Compound; Symmetry; System; Theory; Remark; Highest optical phonon frequency at Γ [cm⁻¹]
ZnMgO2; P3m1; at 15 GPa; DFT-r2SCAN; without LO-TO splitting; 638